Computed values

r2SCAN gives molybdenum incorporated on the aluminum sublattice in zinc-blende aluminum phosphide (F-43m) (charge +1, 2 unpaired electrons) a distance of the molybdenum atom from its nominal lattice position of 0.01 Å.

harmonic transition-state theory on rev-vdW-DF2 predicts that the step MoBr* + H* ⟶ HBr* + Mo* on the Mo(321) slab (remark: this method missed its lab check on barriers; no saddle, and the path may rise further) has a log10 of the forward reaction rate per site in s⁻¹ at unit coverages and 200 °C of -15.1, a log10 of the forward reaction rate per site in s⁻¹ at unit coverages and 300 °C of -10.0 and a log10 of the forward reaction rate per site in s⁻¹ at unit coverages and 400 °C of -6.4.

LAK on r2SCAN geometries gives a Ga atom (neighbours O at 1.79, 1.82 and 1.83 Å; H at 1.84 Å; nearest metal In at 3.15 Å; 1.84 Å from the defect) at an O vacancy holding one H (charge +1; as H on metal; the missing O was bonded to 2 Ga and 1 Zn; nearest metals Zn at 1.9 Å, Ga at 1.9 Å, Ga at 1.9 Å, Ga at 3.2 Å and Ga at 3.4 Å) in a-In–Ga–Zn–O with cation ratio In:Ga:Zn = 1:1:4 (remark: such values missed their lab check; a learned potential made the glass) a nuclear quadrupole coupling constant C_Q of ⁷¹Ga of 31.1 MHz and an EFG tensor asymmetry of 0.62.

ωB97M-V/C-PCM//B3LYP-D4 predicts that the aqueous oxidation of the Si-H bond of Si(NH2)3-H (a cluster model of hydrogen-rich nitride or polysilazane) by peracetic acid (3 further explicit waters, etchant at 1 mol/L, multistep oxidation) (remark: this method missed its lab check) has a Gibbs energy change ΔG for forming the prereaction complex from the separated reactants at 25 °C of 25.9 kJ mol⁻¹, a free energy ΔG of the reaction intermediate referenced to infinitely separated reactants (adduct, 25 °C) of -6.5 kJ mol⁻¹, a free energy of the second transition state (formation of the H-O bond with cleavage of the Si-H and O-O bonds) with respect to the isolated reactants at 25 °C of 49.9 kJ mol⁻¹ and a ΔG(separated reactants → product complex) at 25 °C of -503.7 kJ mol⁻¹.

r2SCAN ΔSCF on r2SCAN+rVV10 geometries predicts that a C atom (bonded to 2 N, and to Si of the surface) of intact adsorbed 1,3-dimethylimidazol-2-ylidene on dried non-crystalline SiO<sub>2</sub> with strained, surface-exposed Si and free OH at an areal density of 1.4 nm⁻² (coverage 0.69 per nm²) (remark: not checked against measurements; one small patch, and a learned potential made the glass; the surface is metastable, as it has a lower form) has a core-level C 1s binding-energy shift (relative to C bonded to 2 N in gaseous IMe) of 2.32 eV, an initial-state part of the C 1s shift (relative to C bonded to 2 N in gaseous IMe) of 3.13 eV and a final-state (screening) part of the C 1s shift (relative to C bonded to 2 N in gaseous IMe) of -0.81 eV.

rev-vdW-DF2 gives an adlayer of EtCp on Si-terminated CoSi2(111) (1.49 nm² cell) a work function Φ at 0.7 nm⁻² of 4.51 eV, a mean Bader partial charge summed over each adsorbate, at 0.7 adsorbates per square nanometer of -0.68 e, a work function Φ at 1.3 nm⁻² of 4.13 eV, a mean Bader partial charge summed over each adsorbate, at 1.3 adsorbates per square nanometer of -0.74 e, a work function Φ at 2.0 nm⁻² of 3.88 eV and a mean Bader partial charge summed over each adsorbate, at 2.0 adsorbates per square nanometer of -0.79 e.

ωB97X-D3(BJ) predicts that gaseous Mo(MeCp)⁺ (triplet, cation of: (methylcyclopentadienyl)molybdenum) has a distance from the Mo centre to the nearest ligand C atom of 2.138 Å and a center-to-ligand d<sub>max</sub>(Mo–C) of 2.276 Å.

rev-vdW-DF2 gives the surface reaction Al(CH<sub>3</sub>CH(CH<sub>2</sub>)CH<sub>3</sub>)I(ads) → Al(CH<sub>3</sub>CH(CH<sub>2</sub>)CH<sub>3</sub>)(ads) + I(ads) on Al<sub>3</sub>Sc(111) with Al/Sc termination (remark: this method missed its lab check) an activation barrier relative to the adsorbed reactant of 0.08 eV.